Calculated properties

Mo2RuSi6 in P-3m1, No. 164
functional: LDA
density of states within about 0.2 eV of the Fermi level: 0.547 states/eV per atom